First-principles data

With PET-MAD, we obtain for C3Lu2N6 [C2/m, No. 12] (temperature: 1600) a spread in axial thermal expansivity (largest minus smallest) from 300 to 1600 K, by molecular dynamics with a foundation-model potential of 11.4 10⁻⁶/K.
Calculations on the (010) Ge2NaO5Rb surface [P2_1/c, No. 14] with DFT (r2SCAN) yield an ionization potential of 5.57 eV.
Calculations on the (100) CuKLa2Mo4O16 surface [P1, No. 1] with DFT (r2SCAN) yield an E_surf of 0.45 J/m2.
With DFT (r2SCAN), we obtain for the (011) LaNbO4 surface [P2_1/c, No. 14] an E_surf of 0.93 J/m2.
With DFT (r2SCAN), we obtain for Al2IrPt2 [I4/mmm, No. 139] a mass per unit volume of 14.93 g cm⁻³, a cohesive energy (E_coh) of 6.06 eV per atom and a density of states at the Fermi energy of 0.21 per eV per atom.
With DFT (r2SCAN), we obtain for Al2Ir2PtSbTa3 [P-4m2, No. 115] a net magnetization of 0.00 Bohr magnetons per atom.
With DFT (r2SCAN), we obtain for N16Sc13Zr3 [I4/mmm, No. 139] (spin-restricted) a mass per unit volume of 4.89 g cm⁻³, a cohesive energy (E_coh) of 6.74 eV per atom and a density of states at the Fermi energy of 0.127 per eV per atom.
With hybrid DFT (HSE06), we obtain for Al7InMn3SrTe16 [P1, No. 1] a mass per unit volume of 4.51 g cm⁻³ and an energy relative to competing phases of 37 meV atom⁻¹.
Calculations on Nb2VO3 [P4/mmm] with DFT (PBEsol) yield an E_form of -2.08 eV per atom.
With DFT (r2SCAN), we obtain for the (101) B2RhSc surface [Pnma, No. 62] an E_surf of 2.24 J/m2.
With DFT (r2SCAN), we obtain for the (121) AcO3Y surface [Pnma, No. 62] an E_surf of 1.11 J/m2.
With hybrid DFT (HSE06), we obtain for Ge8Se24Si3Zr [C2, No. 5] a calculated band gap of 2.01 eV.